{"formula": "reaction Ru(CH2CHCHCH2)(PhEt)* → Ru(CH2CHCHCH2)* + PhEt* on Ru(0001) precovered with 7.5 NH per nm²", "case": "1.59 nm² cell, PhEt: ethylbenzene", "xc": "harmonic transition-state theory on rev-vdW-DF2", "remark": "this method missed its lab check on clean surfaces' barriers; the layer has a lower arrangement that the search missed; the saddle has no imaginary mode on a rigid slab; may be too fast, as any rise to the separated fragments isn't counted", "log10 of the reactive sticking probability at 300 °C, assuming no blocking by the layer": 0.0}
{"formula": "Al(CH3)3(ads) → Al(CH3)2(ads) + CH3(ads) on Al-covered Mo(321), initial Al coverage 5.4 atoms nm⁻²", "case": "1.11 nm² cell", "xc": "harmonic transition-state theory on optB88-vdW//rev-vdW-DF2", "remark": "the same calculation in rev-vdW-DF2 missed its lab check on clean surfaces' barriers; the barrier may be too low, as DFT didn't follow the whole path; may be too fast, as any rise to the separated fragments isn't counted", "base-10 logarithm of the reactive sticking coefficient at 300 °C": 0.0}
{"formula": "(CH3)2NNH2* → CH3N(CH2)NH2* + H* on Rh(111) precovered with 3.0 PF3/nm²", "case": "1.01 nm² cell", "xc": "harmonic transition-state theory on rev-vdW-DF2", "remark": "this method missed its lab check on clean surfaces' barriers; the barrier may be too high, as the path starts above the reactants' lowest state; the layer rearranges into a higher form than its reference, and a lower one may exist; any barrier to entering the layer is left out; may be too fast, as any rise to the separated fragments isn't counted", "log10 of the reactive sticking probability at 300 °C, assuming no blocking by the layer": 0.0}
{"formula": "the reaction Ir(CH2CHCH2)(CO)3* → Ir(CH2CHCH2)(CO)2* + CO* on Ir(211) precovered with 7.7 CO per nm²", "case": "1.82 nm² cell", "xc": "harmonic transition-state theory on r2SCAN+rVV10//rev-vdW-DF2", "remark": "the same calculation in rev-vdW-DF2 missed its lab check on clean surfaces' barriers; may be too fast, as any rise to the separated fragments isn't counted", "log10 of the reactive sticking probability at 300 °C, assuming no blocking by the layer": 0.0}